Computed values

1. GaAg<sub>3</sub>Ba in I4mm, no. 107: r²SCAN ΔE<sub>f</sub> -0.2 eV/atom
2. SnAuCu in F-43m, no. 216: PET-OMAD-S (machine-learned potential) ΔE<sub>f</sub> -0.1 eV/atom
3. GePb2 in P3m1: PBEsol+SOC (remark: doubtful: it includes the strain energy of another functional's geometry) ΔE<sub>f</sub> 0.3 eV/atom
4. RbInAsH in P3m1: RPA@r2SCAN ΔE<sub>f</sub> -0.4 eV/atom
5. Sc<sub>2</sub>H<sub>2</sub>IBr<sub>3</sub> in P3m1, no. 156: r2SCAN+D3(BJ) ΔE<sub>f</sub> -1.6 eV/atom
6. Pd<sub>2</sub>LaCaAs<sub>2</sub> in P-3m1, no. 164: r2SCAN-L ΔE<sub>f</sub> -1.2 eV/atom
7. InZnY<sub>10</sub> in I4/mmm, no. 139: optB88-vdW (remark: doubtful: it includes the strain energy of another functional's geometry) ΔE<sub>f</sub> -0.1 eV/atom
8. LuSbO<sub>4</sub> in I4<sub>1</sub>/a, no. 88: r2SCAN+D3(BJ)-ATM ΔE<sub>f</sub> -2.6 eV/atom
9. SrRuIrSi2 in I-4m2: HSE (remark: doubtful: it includes the strain energy of another functional's geometry) ΔE<sub>f</sub> -0.9 eV/atom
10. Ta<sub>2</sub>ZrHfN<sub>4</sub> in Pmm2, no. 25: r²SCAN ΔE<sub>f</sub> -1.6 eV/atom
11. ZnHg<sub>3</sub>MgTe<sub>5</sub> in R3m, no. 160: SOGGA11 ΔE<sub>f</sub> -0.4 eV/atom
12. Cu<sub>2</sub>Au<sub>3</sub>La in P6/mmm, no. 191: HSE (remark: doubtful: it includes the strain energy of another functional's geometry) ΔE<sub>f</sub> -0.4 eV/atom
13. CaMgO<sub>2</sub> in Pmmn, no. 59: optB88-vdW ΔE<sub>f</sub> -3.3 eV/atom
14. SrCuGa3 in I4mm: rSCAN (remark: doubtful: the cell isn't fully relaxed) ΔE<sub>f</sub> -0.4 eV/atom
15. Pt2CuZn in P4/mmm: HSE ΔE<sub>f</sub> -0.5 eV/atom
16. Ni<sub>7</sub>Co in Fm-3m, no. 225: HSE (remark: doubtful) ΔE<sub>f</sub> -0.1 eV/atom
17. GaPO<sub>2</sub>Se<sub>2</sub> in P1, no. 1: r²SCAN ΔE<sub>f</sub> -1.2 eV/atom
18. Ga<sub>2</sub>ZnMgBa in I-4m2, no. 119: GGA-PBEsol ΔE<sub>f</sub> -0.3 eV/atom
19. B19 PtMo: HSE (remark: doubtful: it includes the strain energy of another functional's geometry) ΔE<sub>f</sub> -0.4 eV/atom
20. GeSi<sub>7</sub>C<sub>2</sub> in R3m, no. 160: PET-MAD-S 1.6 (machine-learned potential) ΔE<sub>f</sub> 0.3 eV/atom
21. LiKO in P4/nmm, no. 129: HSE (remark: doubtful: it includes the strain energy of another functional's geometry) ΔE<sub>f</sub> -1.4 eV/atom
22. Bi<sub>4</sub>CaSrO<sub>8</sub> in Cm, no. 8: LDA (remark: doubtful: it includes the strain energy of another functional's geometry) ΔE<sub>f</sub> -2.0 eV/atom
23. HgTeSeS in C2/m, no. 12: MACE-MPA-0+D3(BJ) (machine-learned potential) (remark: doubtful: it relaxed to a cell whose proportions differ from the given one's by over 8%) ΔE<sub>f</sub> -0.1 eV/atom
24. Au3InSnBi in R3: GGA-PBEsol ΔE<sub>f</sub> -0.1 eV/atom
25. MoPt3 in R-3m: RPA@r2SCAN ΔE<sub>f</sub> -0.2 eV/atom
26. Ag<sub>2</sub>BaP<sub>4</sub> in Fddd, no. 70: r²SCAN ΔE<sub>f</sub> -0.4 eV/atom
27. FeGeN<sub>2</sub> in P6<sub>3</sub>/mmc, no. 194: HSE ΔE<sub>f</sub> 0.5 eV/atom
28. Ti<sub>2</sub>TaZr in Fm-3m, no. 225: TM ΔE<sub>f</sub> 0.1 eV/atom
29. SrLaAgSe3 in Cmcm: GGA-PBEsol ΔE<sub>f</sub> -1.6 eV/atom
30. InTl<sub>2</sub>KF<sub>4</sub> in Pm, no. 6: PBEsol+D3 ΔE<sub>f</sub> -2.1 eV/atom
31. La2InGaO6 in R-3: GGA-PBEsol ΔE<sub>f</sub> -2.7 eV/atom
32. PtRhW in Imm2, no. 44: r2SCAN+SOC ΔE<sub>f</sub> -0.3 eV/atom